rhombohedral CaSiTe3 (space group R3m), 2D sheet, 2 layers by LDA (VWN) => density of states N(E) averaged over approximately EF ± 0.2 eV 0.684 states/eV per atom